When Cs<sub>2</sub>SiP<sub>2</sub> (#72) is calculated with MACE-MPA-0 (machine-learned potential), the ΔH<sub>f</sub> is -0.50 eV/atom. We ran MACE-MPA-0 (machine-learned potential) on intermetallic MoIrPt<sub>8</sub> (#83) and found that its transverse sound velocity v<sub>t</sub> of the polycrystalline aggregate is 2.141 km s⁻¹ and its elastic-constant Debye temperature T<sub>D</sub> is 288.2 K. We ran vdW-DF2 on Sc<sub>4</sub>C<sub>2</sub>SbTe (#187) and found that its atomic volume is 19.3 A^3/atom. We ran PBEsol+DMFT on β-molybdenum monoboride (#63) and found that its highest long-lived on-site d-electron moment in the paramagnetic (PM) phase is 0.065 μB, its maximum short-time (τ = 0) d-shell moment is 1.718 μB and its effective mass enhancement is 1.089.